KUO<sub>2</sub>(AsO<sub>4</sub>) [Cmme] by DFT (PBE) => computed direct band gap 2.46 eV
SrCa<sub>5</sub>P<sub>4</sub> [P2/m] by LAK => computed direct band gap 2.24 eV